DFT results

Compound	Space group	Case	lab value	Method	Remark	Result
CdZrNSb	P3m1	-	-	MS2	doubtful	near-Fermi-level density of states (DOS, window half-width ≈ 0.2 eV) 0.063 states/eV per atom
Gd₃ZnC	Pm3̄m	-	-	DFT (PBE)	-	near-Fermi-level density of states (DOS, window half-width ≈ 0.2 eV) 0.723 states/eV per atom; spin polarization near E_F -23.97 %; largest atomic spin magnetic moment 6.908 μB
SrBaRhO4	I4mm	-1.2% biaxial strain in the (001) plane	-	DFT (PBEsol)	doubtful	near-Fermi-level density of states (DOS, window half-width ≈ 0.2 eV) 0.502 states/eV per atom; spin polarization near E_F -26.38 %; largest atomic spin magnetic moment 0.517 μB
Ni₃Cu₃Sn₂	Pm	uniaxial [100] strain of -2%	-	revPBE+SOC	-	near-Fermi-level density of states (DOS, window half-width ≈ 0.2 eV) 0.494 states/eV per atom
Mg₂HgZnO₄	P4/mmm	-	-	DFT (PBEsol)	-	near-Fermi-level density of states (DOS, window half-width ≈ 0.2 eV) 0.100 states/eV per atom
PtNiGeSi	Pm	-	-	DFT (PBE)	-	near-Fermi-level density of states (DOS, window half-width ≈ 0.2 eV) 0.250 states/eV per atom
CoNiSi₄	P4/mmm	-4.5% isotropic strain within the (001) plane	-	DFT (PBE)	-	near-Fermi-level density of states (DOS, window half-width ≈ 0.2 eV) 0.179 states/eV per atom; strain energy per atom 32.66 meV per atom; average of the two in-plane principal stresses (tension taken as positive) -9.309 GPa
PbMo₃C₂Ge₂	Cmm2	-	-	r2SCAN meta-GGA	-	near-Fermi-level density of states (DOS, window half-width ≈ 0.2 eV) 0.632 states/eV per atom
TiMoCN	P3m1	-	-	r2SCAN meta-GGA	-	near-Fermi-level density of states (DOS, window half-width ≈ 0.2 eV) 0.842 states/eV per atom; mean Fermi velocity ⟨v_F⟩ 2.673 10⁵ m/s
MnSn	P213	on the lattice of MnGe	-	DFT (PBEsol)	doubtful	near-Fermi-level density of states (DOS, window half-width ≈ 0.2 eV) 0.844 states/eV per atom
ZnAl	R3̄m	-	-	DFT-LDA	-	near-Fermi-level density of states (DOS, window half-width ≈ 0.2 eV) 0.343 states/eV per atom; mean Fermi velocity ⟨v_F⟩ 13.87 10⁵ m/s
SnMoTe₄	P3̄m1	-	-	rev-vdW-DF2	-	near-Fermi-level density of states (DOS, window half-width ≈ 0.2 eV) 0.803 states/eV per atom
MoReSe₄	P6̄m2	-	-	DFT-LDA	-	near-Fermi-level density of states (DOS, window half-width ≈ 0.2 eV) 0.620 states/eV per atom; largest atomic spin magnetic moment 0.000 μB
MoNbCN	Pm	-	-	DFT (PBEsol)	-	near-Fermi-level density of states (DOS, window half-width ≈ 0.2 eV) 0.542 states/eV per atom
CoPt	R3̄m	-	CoPt (CuAuI type, P4/mmm): ordered moment 1.6 μB (for Co, atomically ordered)	DFT-LDA	-	near-Fermi-level density of states (DOS, window half-width ≈ 0.2 eV) 1.081 states/eV per atom; mean Fermi velocity ⟨v_F⟩ 3.935 10⁵ m/s; spin polarization near E_F -58.16 %; largest atomic spin magnetic moment 1.746 μB
antiperovskite Ti₃TlC	-	same cell size and shape as Ti₃AlC	-	DFT (PBEsol)	-	near-Fermi-level density of states (DOS, window half-width ≈ 0.2 eV) 0.778 states/eV per atom; Drude ħω_p (rms average over x, y and z) 2.752 eV; direction-averaged ρλ 15.28 10⁻¹⁶ Ω m²